[transition-state theory on r²SCAN on r²SCAN+rVV10 geometries] La2Si2O7 in non-crystalline form, one H2O molecule (remark: not checked against measurements; a learned potential made the glass; for the intact gas, which may also react with the glass; uncertain by an order of magnitude or more; a real film may be far more permeable; in some cells what the saddle joins is unconfirmed, or the barrier is only a lower bound for its path, or a lower path may be missing): 5-cell median of log₁₀ permeability at 200 °C in the dilute limit, with permeability in mol·m/(m²·s·Pa) = -27.4, 5-cell median of log₁₀ permeability at 400 °C in the dilute limit, with permeability in mol·m/(m²·s·Pa) = -24.2, 5-cell median of log₁₀ permeability at 900 °C in the dilute limit, with permeability in mol·m/(m²·s·Pa) = -20.8
[transition-state theory on r²SCAN+rVV10] TiSi2O6 in non-crystalline form, one N2 molecule, at one cell's bottleneck, in a ring of 1 Ti, 7 Si and 8 O atoms, centred 1.7 Å from the nearest atom of the undisturbed glass, closest contact N to O 2.64 Å (remark: not checked against measurements; a learned potential made the glass; uncertain by an order of magnitude or more; a real film may be far more permeable): log10 of that cell's dilute-gas permeability in mol/(m s Pa) at 25 °C = -32.7, log10 of that cell's dilute-gas permeability in mol/(m s Pa) at 200 °C = -26.3, log10 of that cell's dilute-gas permeability in mol/(m s Pa) at 400 °C = -23.0, log10 of that cell's dilute-gas permeability in mol/(m s Pa) at 900 °C = -19.5
[transition-state theory on PBE0-D3(BJ) on r²SCAN+rVV10 geometries] Al3O3N in non-crystalline form, one Kr atom (remark: not checked against measurements; a learned potential made the glass; uncertain by an order of magnitude or more; a real film may be far more permeable; in some cells a lower path may be missing, or what the saddle joins is unconfirmed, or the top is approximate, as no saddle converged, or the gas only turns or shifts at the saddle, or one of the path's saddles is unconfirmed, so the barrier may be too low): 5-cell median of log₁₀ permeability at 25 °C in the dilute limit, with permeability in mol·m/(m²·s·Pa) = -121.6, 5-cell median of log₁₀ permeability at 200 °C in the dilute limit, with permeability in mol·m/(m²·s·Pa) = -82.1, 5-cell median of log₁₀ permeability at 400 °C in the dilute limit, with permeability in mol·m/(m²·s·Pa) = -62.0
[transition-state theory on r²SCAN+rVV10] amorphous As2Se3, one H2 molecule, at one cell's bottleneck, centred 2.31 Å from the nearest atom of the undisturbed glass, closest contact H to Se 2.45 Å (remark: not checked against measurements; a learned potential made the glass; a lower path may be missing; uncertain by an order of magnitude or more; a real film may be far more permeable): log10 of that cell's dilute-gas permeability in mol/(m s Pa) at 25 °C = -23.0, log10 of that cell's dilute-gas permeability in mol/(m s Pa) at 200 °C = -19.3, log10 of that cell's dilute-gas permeability in mol/(m s Pa) at 400 °C = -17.4
[transition-state theory on r²SCAN+rVV10] amorphous SiO2 with one OH group to six Si (modelled as Si36O75H6), one NH3 molecule, at one cell's bottleneck, in a ring of 11 Si and 11 O atoms, centred 2.21 Å from the nearest atom of the undisturbed glass, closest contact H to O 2.02 Å (remark: not checked against measurements; the glass is a bond-switching model; a lower path may be missing; uncertain by an order of magnitude or more; a real film may be far more permeable): log10 of that cell's dilute-gas permeability in mol/(m s Pa) at 200 °C = -20.2, log10 of that cell's dilute-gas permeability in mol/(m s Pa) at 400 °C = -18.8
[transition-state theory on r²SCAN+rVV10] Y2O3 in non-crystalline form, one He atom, at one cell's bottleneck, in a ring of 3 Y and 3 O atoms, centred 1.93 Å from the nearest atom of the undisturbed glass, closest contact He to O 2.12 Å (remark: not checked against measurements; a learned potential made the glass; uncertain by an order of magnitude or more; a real film may be far more permeable): log10 of that cell's dilute-gas permeability in mol/(m s Pa) at 25 °C = -38.2, log10 of that cell's dilute-gas permeability in mol/(m s Pa) at 200 °C = -29.1, log10 of that cell's dilute-gas permeability in mol/(m s Pa) at 400 °C = -24.5
[transition-state theory on PBE0-D3(BJ) on r²SCAN+rVV10 geometries] a-SiOₓ (x = 1.5, Si44O66 model), one HF molecule (remark: not checked against measurements; the glass is a bond-switching model; may hold only below about 10^2 Pa; uncertain by an order of magnitude or more; a real film may be far more permeable; in some cells a lower path may be missing): 5-cell median of log₁₀ permeability at 25 °C in the dilute limit, with permeability in mol·m/(m²·s·Pa) = -19.6
[transition-state theory on r²SCAN+rVV10] SiO2 in a low-density amorphous state, one NO molecule, at the limiting aperture of a single model cell, centered 3.23 Å from the closest atom of the undeformed glass, with a nearest contact of 3.22 Å from diffusant N to network O (remark: not checked against measurements; the glass is a bond-switching model; the search can miss sites where the gas takes an electron or reacts; the top is approximate, as no saddle converged; uncertain by an order of magnitude or more; a real film may be far more permeable): log10 of that cell's dilute-gas permeability in mol/(m s Pa) at 25 °C = -10.5, log10 of that cell's dilute-gas permeability in mol/(m s Pa) at 200 °C = -11.4, log10 of that cell's dilute-gas permeability in mol/(m s Pa) at 400 °C = -11.8, log10 of that cell's dilute-gas permeability in mol/(m s Pa) at 900 °C = -12.1